LiCuInF6 (P42nm, #102)
functional: r²SCAN+U
energy above hull: 20 meV/atom
density: 4.70 g/cm³

Cs3Rb2TlCl6 (C2/m, #12)
functional: r²SCAN+rVV10
theoretical least direct gap: 4.54 eV
theoretical band gap with spin-orbit coupling: 4.16 eV

K5CuPoO2 (P4/mmm, #123)
functional: r²SCAN with spin–orbit coupling
valence spin splitting: 0.00 meV
valence spin splitting coefficient α: 0.00 eV Å
conduction spin splitting: 0.00 meV
conduction spin splitting coefficient α: 0.00 eV Å

Li3CrH6 (R-3c, #167)
functional: r2SCAN meta-GGA
electron density of states mass: 3.3 m_e
effective density of conduction states at 300 K: 1.5e+20 per cm³
distance to the next conduction band of its spin: 0.11 eV
hole density of states mass: 28 m_e
effective density of valence states at 300 K: 3.7e+21 per cm³
distance to the next valence band of its spin: 0.00 eV

CaHfNi2Al4 (Amm2)
functional: r2SCAN meta-GGA
unscreened plasma energy of free electrons: 3.57 eV
least unscreened plasma energy over polarisations: 2.52 eV
lowest plasmon: 15.26 eV
sunlight absorbed by an opaque piece: 43 %
daylight through a 10 nm film: 21 %
width of hyperbolic range: 0.00 eV

Mg3Ag3Sn (P63/m)
functional: r2SCAN meta-GGA
field gradient Vzz (Mg): -0.62 ×10²¹ V/m²
field gradient's asymmetry (Mg): 0.85
quadrupole coupling size (Mg): 2.97 MHz
highest NQR line (Mg): 0.804 MHz
field gradient Vzz (Ag): -2.35 ×10²¹ V/m²
field gradient's asymmetry (Ag): 0.62

BaCr2P2 (I4/mmm, #139)
functional: r2SCAN meta-GGA
elastic constant (C11): 110 GPa
elastic constant (C12): 25.3 GPa
elastic constant (C13): 45.9 GPa
elastic constant (C33): 95.5 GPa
elastic constant (C44): 43.5 GPa
elastic constant (C66): 41.2 GPa

Ti2VFe5B2 (P4/mbm, #127)
functional: r2SCAN meta-GGA
plasma frequency: 1.75 eV
rms Fermi velocity: 1.74 ×10⁵ m/s
resistivity times mean free path: 29.7 ×10⁻¹⁶ Ω m²
lowest plasma frequency: 1.50 eV
highest plasma frequency: 2.16 eV
resistivity times mean free path along best axis: 18.2 ×10⁻¹⁶ Ω m²